First-principles data

r2SCAN+SOC gives hexagonal Hf₃Mg₃Zr [P6₃/m, No. 176] a ΔHf of 0.09 eV atom⁻¹.

mBEEF gives Hf2InC [R3m] an average DOS within approximately ±0.4 eV of the Fermi level of 0.291 states/eV per atom.

DFT (PBEsol) predicts that Ru_Si in tetragonal dizirconium silicide [I4/mcm, No. 140] (1 in 8) has an energy of substitution of 1.95 eV.

HSEsol predicts that the cubic LaO₆OsRa₂ (110) surface [Fm3̄m, No. 225] (9.1 Å film) (remark: not the ground state) has a maximum site-projected spin moment of 1.655 μ_B.

vdW-DF2 gives the orthorhombic AgRb₂Se₄V (100) surface [Fddd, No. 70] (7.4 Å film) a net spin moment of 0.18 μB/atom.

MVS predicts that a sheet of CdBr2 [R-3m] (4 layers) has an electron affinity χ of 3.60 eV.

DFT (PBEsol) gives F substituting for O (next to 4 Gd) in Gd2Ti2O7 [Fd-3m] (1 in 28) a cell length a of 10.16 angstrom, a mean dopant-site bond length (CN = 4) of 2.269 angstrom and a relative variation of the volume per atom of 0.920 %.

r2SCAN+rVV10 gives Ru_Rh in rhombohedral Ni₂RhSc₄Zn [R3̄m, No. 166] (1 in 4) an average DOS within approximately ±0.4 eV of the Fermi level of 0.592 states/eV per atom.

vdW-DF3-opt2 predicts that hexagonal BaGa₃ [P6₃/mmc, No. 194] has an average DOS within approximately ±0.2 eV of the Fermi level of 0.589 states/eV per atom.

PBE0 gives Ba_La in LTO La₂NiO₄ (12.5% Ba) a total spin moment ms of the cell of 7 μ_B and a maximum site-projected spin moment of 1.619 μ_B.

r2SCAN meta-GGA gives V_Ru (q = 0) (next to 6 Co, 1 Nb, 2 Ru and 3 Ta) in monoclinic Co₅NbRu₄Ta₂ [Pm, No. 6] (24-atom cell) an average outward relaxation of the first-neighbor shell around the defect of -0.024 angstrom and a maximum host-atom displacement of 0.159 angstrom.

MACE-MPA-0 (machine-learned potential) predicts that tetragonal Hf₅Zn [P4/mmm, No. 123] has a cell volume per atom of 20.9 Å^3/atom.

WC predicts that Mo_Nb in rhombohedral Ba₂LaNbO₆ [R3̄, No. 148] (1 in 4) has a calculated width of the largest electronic gap close to EF of 2.229 eV and a calculated energy of the lowest unoccupied state relative to the highest occupied state of 0.000 eV.

r2SCAN meta-GGA gives orthorhombic Mg₃Pt₄Zn [Fmmm, No. 69] a cell length a of 5.866 angstrom, a unit-cell parameter b of 5.869 angstrom, a unit-cell parameter c of 14.00 angstrom, a crystal density of 12.66 g/cm3, an average nearest-neighbor distance of 2.703 angstrom and a Zn–neighbour distance averaged over the 12 closest atoms of 2.772 angstrom.

r2SCAN meta-GGA predicts that Sn_Ga (site 4 of 7) in monoclinic AlGa₇P₂Sb₆ [Cm, No. 8] (1 in 21) has a cell length a of 7.372 angstrom, a unit-cell parameter b of 4.256 angstrom, a unit-cell parameter c of 27.65 angstrom, a mean dopant-site bond length (CN = 4) of 2.692 angstrom and a relative variation of the volume per atom of 1.109 %.

r2SCAN meta-GGA predicts that As_Se in monoclinic Ag₂CdS₃SeSi [Cm, No. 8] (1 in 4) has a total spin moment ms of the cell of 1 μ_B and a maximum site-projected spin moment of 0.269 μ_B.

r2SCAN meta-GGA gives triclinic NiSc₅ [P1̄, No. 2] a cell volume per atom of 21.8 Å^3/atom.

GW (G0W0@PBE) predicts that monoclinic scandium dioxide [C2/m, No. 12] has a calculated band-gap energy of 5.46 eV.

GFN1-xTB (tight binding) gives orthorhombic Ge₆Na [Cmcm, No. 63] (remark: doubtful: it relaxed to a cell whose proportions differ from the given one's by over 8%) a calculated band-gap energy of 0.00 eV.

r2SCAN meta-GGA predicts that the orthorhombic Ni₂P₃Ti₄ (010) surface [Amm2, No. 38] (5.4 Å film) has an E_vac − EF of 3.70 eV.

DFT (PBEsol) gives Sb_Hg in tetragonal Cd₂HgTe₄Zn [P4̄2m, No. 111] (1 in 4) a calculated width of the largest electronic gap close to EF of 0.673 eV and a calculated energy of the lowest unoccupied state relative to the highest occupied state of 0.000 eV.

DFT (PBEsol) gives SrCu [R-3m] (remark: doubtful) a mean Fermi speed of 4.319 10⁵ m/s.

HSE06 hybrid DFT predicts that In_Au (site 1 of 2) in tetragonal AgAu₃ [I4/mmm, No. 139] (1 in 24) has an energy of substitution of -0.55 eV.

AM05 gives the (0001) surface of Ag3Te [P63/mmc] (9.5 Å film) (remark: doubtful: it includes the strain energy of another functional's geometry) a surface energy γ of 0.69 J/m².